formula  system  functional  remark  net areal charge density σ_Bader of the lower IrAl [e/nm²]  net Bader charge per area of the graphene [e/nm²]  Q_Bader/A of the upper IrAl [e/nm²]
CsCl-type IrAl(110) / one sheet of graphene / CsCl-type IrAl(110) junction  bottom-up order, 4:10:4 commensurate surface cells, strain magnitude ≤ 1.4%, twist of 6° then 6° between successive close-packed rows, sheet zigzag rows taken as its close-packed rows  r²SCAN+rVV10  an idealized interface  0.1  -0.3  0.1